Computed values

Calculations on Ba3SrTaNbO9 (space group P3m1) with PBEsol yield a hole mass (harmonic mean over directions) of 1.661 m_e and an energy of mixing from Ba3SrNb2O9 and Ba3SrTa2O9 in the P-3m1 structure of -0.189 meV/atom.
With PBE, we obtain for the (010) face of SiO2 (silicon dioxide) (space group Pna21) (t_film = 7.1 Å) an ionization energy of 8.04 eV. Measurements on SiO2 (amorphous) find an ionisation energy of 9.4 eV.
Calculations on hcp cadmium metal (0001) (t_film = 10.6 Å) with PW91 (remark: doubtful: it includes the strain energy of another functional's geometry) yield a surface energy of 0.15 J/m2. Measurements on Cd (phase not stated) find a mean surface energy of 0.67 J/m² (573 K).
With PBEsol, we obtain for the (111) surface of CoAl3 (space group Pm-3m) (10.9 Å film) a work function of 4.34 eV.
With r2SCAN, we obtain for C(N) (site 2 of 2) in delta-molybdenum mononitride (space group P63mc) (sublattice concentration 1/16) a substitution energy of 1.08 eV.
With PBE+D3(BJ), we obtain for Hf2S3Se (space group P3m1) (remark: doubtful) a density of states within about 0.4 eV of the Fermi level of 0.195 states/eV per atom.
Calculations on a two-dimensional structure of InSbSTe2 (space group R3m) (1L) with PBE+D3(BJ) (remark: doubtful) yield an electron affinity of 4.84 eV.
Calculations on Mg8As4BrCl3 (space group R-3m) with PBE yield a mean electron mass of 0.16 m_e.